At the AM05 level, ilmenite-type magnesium metagermanate (R-3) (-2% uniaxial deformation along [0001]) shows an E(ε) − E(0) of 3.515 meV atom⁻¹ and a uniaxial stress (tension positive) of -5.362 GPa.